At the r²SCAN level, HRh2Zn2 in Cmce shows a volume of 11 Å³/atom.
According to r²SCAN, O5Zn3Zr in Pc has a crystallographic density Dx of 5.84 g/cm³, an energy relative to the most stable decomposition products of 26 meV per atom and a cohesive energy per atom of 5.01 eV/atom.
According to r²SCAN+rVV10, Cu2O5Sn in P2/c has a crystallographic density Dx of 5.59 g/cm³, an energy relative to the most stable decomposition products of 324 meV per atom and a cohesive energy per atom of 4.07 eV/atom.
At the r²SCAN level, MgNb in Pm-3m shows a volume of 19 Å³/atom.
At the r²SCAN level, BaLaO5Sb in P2_1/c (no spin) shows a formation energy of -2.7 eV/atom.
At the r²SCAN level, WGaSi in P3212 shows a magnetic moment of 0.0 μ_B/atom.
According to r²SCAN+rVV10, S5V2Zr in C2/m (remark: the magnetic order is undecided) has a magnetic moment of 0.5 μ_B/atom.
At the r²SCAN level, a (221)-oriented AuIrTa6 surface in Pm-3 shows a surface formation energy of 2.9 J/m2.
At the r²SCAN level, Mg2O5Ta2 in P-1 shows a crystallographic density Dx of 7.97 g/cm³, an energy relative to the most stable decomposition products of 93 meV per atom and a cohesive energy per atom of 6.46 eV/atom.
According to r²SCAN, C2GaMo3 in P-6m2 (no spin) has a crystallographic density Dx of 8.73 g/cm³, a cohesive energy per atom of 5.92 eV/atom and a D(EF) of 0.398 per eV per atom.
According to r²SCAN+rVV10, Al2N3NaZn in Pbca has a magnetic moment of 0.0 μ_B/atom.
According to r²SCAN, a (100)-oriented Co3Zn surface in Fm-3m has a surface formation energy of 2.0 J/m2.
According to r²SCAN, Co3Rh5 in P6_3/mmc has a formation energy of 0.0 eV/atom.
At the r²SCAN+U level, AlNiO2 in P2_1/m shows an incompressibility of 177 GPa.
At the r²SCAN level, CuO5Zr2 in I4/m shows a magnetic moment of 0.0 μ_B/atom.
At the r²SCAN level, Fe2Pa in P6_3/mmc shows a largest atom-resolved magnetic moment of 2.52 μB, a saturation magnetic polarisation Js of 0.88 T, a magnitude of the spin polarisation of the Fermi-level density of states of 38 % and a magnetic energy difference ΔE = E_other − EFM (lowest-energy other order) of 16 meV per magnetic atom.
At the r²SCAN level, Cu2O5PtRu in P-1 shows a formation energy of -0.8 eV/atom.
According to r²SCAN+rVV10, Bi16FeRh7 in P1 has a magnetic moment of 0.0 μ_B/atom.
At the diffusion Monte Carlo on cohesion (with LDA's fixed nodes) level, Sb5B22N22H2Br7F2 in P1 shows an E_coh (DMC) of 5.73 eV/atom.
According to r²SCAN+rVV10, AlBi3Cu3In in P2_1/c has a magnetic moment of 0.0 μ_B/atom.
At the r²SCAN level, GeMoO5 in Ima2 shows a magnetic moment of 0.0 μ_B/atom.
At the r²SCAN level, W2Mo2CH2 in Pbam shows a G of 185 GPa and a Young's modulus of elasticity of 463 GPa.
At the r²SCAN+U+rVV10 level, Cu2PdO3 in Cccm shows a G of 36 GPa and a Young's modulus of elasticity of 101 GPa.
At the r²SCAN level, Ge2Si in P-1 shows a magnetic moment of 0.0 μ_B/atom.